Calculated properties

With DFT-PBEsol, we obtain for Mg2ZnCdPt2O8 (Imm2) (-1% uniaxial strain along [010]) (remark: doubtful) a mean clamped-ion dielectric constant of 5.354 and a static refractive index n(0) averaged over directions of 2.314.
With DFT-PBEsol, we obtain for PtCuZn (I4mm, #107) a θD from the mean sound velocity of 276.4 K.
With DFT-HSE06, we obtain for Ta3W2 (I4/mmm) (on the lattice of Ta3Nb2) a computed bandgap of 0.00 eV.
Calculations on Ge3Si6C (Cm) (+1.5% uniaxial strain along [001]) with DFT-r2SCAN yield a computed direct gap Eg,dir of 0.574 eV.
Calculations on RbGaBr3 (C2/m) with DFT-r2SCAN yield a computed bandgap of 3.51 eV.
Calculations on Ga2SnSi3O11 (P1, #1) with rVV10 yield a me* of 0.55 m0.
Calculations on ordered Cd0.75Zn0.25S (Amm2, #38) with DFT-HSE06 yield a computed direct gap Eg,dir of 2.287 eV.
With DFT-r2SCAN, we obtain for PbSnSeTe (P2/m, #10) a lattice constant a of 7.684 Å, a lattice parameter b of 4.435 Å, a cell length c of 7.694 Å, a ρ_calc of 7.150 g/cm3, a mean nearest-neighbour (NN) spacing of 3.101 Å and a lattice angle β of the conventional cell of 109.4 °.